Calculated properties

formula & system & method & remark & result \\
\hline
cluster of 3 Pt atoms on the bare ZrN(100) surface & energetically best mounded or standing shape & r2SCAN+rVV10 & the program warned about an electronic state & smallest Pt-Pt separation within the cluster 2.48 Å; min. distance to a surface nitrogen atom 2.04 Å; Σq_Bader over the cluster atoms -1.47 e; cluster net spin magnetic moment from Hirshfeld analysis 0.0 μB; metal–support adhesion energy of the whole cluster, with the free cluster held in its adsorbed shape (positive if bound) 9.44 eV \\
adsorbed Pt cluster of size n = 6 on Pt(111) & lowest in energy among the flat-lying isomers & r2SCAN+rVV10 & the program warned about an electronic state & smallest Pt-Pt separation within the cluster 2.60 Å; min. distance to a surface platinum atom 2.61 Å; Σq_Bader over the cluster atoms -0.20 e; cluster net spin magnetic moment from Hirshfeld analysis 0.0 μB; metal–support adhesion energy of the whole cluster, with the free cluster held in its adsorbed shape (positive if bound) 13.73 eV \\
Pt_6 cluster adsorbed on Al(111) & lowest in energy among the flat-lying isomers & r2SCAN+rVV10 & - & smallest Pt-Pt separation within the cluster 2.75 Å; min. distance to a surface aluminum atom 2.38 Å; cluster net spin magnetic moment from Hirshfeld analysis 0.0 μB; metal–support adhesion energy of the whole cluster, with the free cluster held in its adsorbed shape (positive if bound) 22.46 eV \\
Pt_6 adsorbed on pristine β-Si$_{3}$N$_{4}$(0001) & lowest in energy among the flat-lying isomers & r2SCAN+rVV10 & the surface is metastable, as it has a lower form; the flat form isn't level & smallest Pt-Pt separation within the cluster 2.52 Å; min. distance to a surface nitrogen atom 1.93 Å; Σq_Bader over the cluster atoms -1.54 e; cluster net spin magnetic moment from Hirshfeld analysis 0.0 μB; metal–support adhesion energy of the whole cluster, with the free cluster held in its adsorbed shape (positive if bound) 21.17 eV \\
Pt_6 cluster adsorbed on Ir(111) & lowest in energy among the flat-lying isomers & r2SCAN+rVV10 & - & smallest Pt-Pt separation within the cluster 2.65 Å; min. distance to a surface iridium atom 2.60 Å; Σq_Bader over the cluster atoms -0.70 e; cluster net spin magnetic moment from Hirshfeld analysis 0.0 μB; metal–support adhesion energy of the whole cluster, with the free cluster held in its adsorbed shape (positive if bound) 15.98 eV \\
Pt_6 cluster on monolayer WSe$_{2}$ & energetically best mounded or standing shape & r2SCAN+rVV10 & - & smallest Pt-Pt separation within the cluster 2.49 Å; min. distance to a surface selenium atom 2.31 Å; Σq_Bader over the cluster atoms -0.34 e; cluster net spin magnetic moment from Hirshfeld analysis 1.9 μB; metal–support adhesion energy of the whole cluster, with the free cluster held in its adsorbed shape (positive if bound) 5.04 eV \\